At the MACE-MPA-0 (machine-learned potential) level, AlPO4 [P21] (-3% biaxial strain in the (010) plane) shows an energy relative to the unstrained cell of 5.039 meV/atom and a mean in-plane stress, positive in tension of -1.701 GPa.